Computed values

Q: What does LAK on r²SCAN geometries give for 4H-SiC:Sb (P63mc, 0.781% of C sites, [Sb] = 3.8×10²⁰ cm⁻³) (periodic array of neutral dopants, site beside 4 Si (hexagonal), at the undoped r2SCAN lattice, site symmetry 3m, no spin-orbit coupling) (remark: not checked against measurements; another form is close in energy, and other methods may prefer it; its carriers are neither clearly free nor bound; the valence band edge is ill-defined)?
A: The calculated average energy of the Sb p in-gap band measured from the valence-band maximum is 0.10 eV, the calculated lower edge of the Sb p gap level relative to the VBM is -0.15 eV, the calculated E_top − E_VBM of the Sb p level in the gap is 0.33 eV, the electron filling of the antimony p level in the bandgap is 100 % and the Sb localization of the in-gap Sb-p level is 27 %.